DFT results

unsupported (100) nanosheet comprising 6 cationic layers of orthorhombic Pca21-HfO$_{2}$, P ∥ c, 4 H$_{2}$O(ads) per face, 25 Å² cell; PBEsol on r2SCAN+rVV10 geometries (remark: not checked against measurements; some molecules are loosely bound and turn easily; sensitive to the arrangement of H); abs(E$_{vac}$(top face) − E$_{vac}$(bottom face)) 0.00 eV
free-standing (101) slab of tetragonal (P42/nmc) ZrO$_{2}$ with 5 cation layers, orientation given for a 3.6 × 3.6 × 5.2 Å bulk cell, each surface carrying 5 adsorbed H$_{2}$O per 45 Å²; LDA on r2SCAN+rVV10 geometries (remark: not checked against measurements; some molecules are loosely bound and turn easily; sensitive to the arrangement of H); abs(E$_{vac}$(top face) − E$_{vac}$(bottom face)) 1.24 eV
a free-standing (100) film of 8 cation layers cut from tetragonal (P42/nmc) Hf0.5Zr0.5O2, indexed on a 3.6 × 3.6 × 5.2 Å cell, Hf and Zr in alternate planes, with 3 × (O replaced by NH) on each face per 37 Å² cell; r2SCAN+rVV10 (remark: not checked against measurements; it may have no barrier to the lower form; sensitive to the arrangement of H; only metastable); abs(E$_{vac}$(top face) − E$_{vac}$(bottom face)) 0.00 eV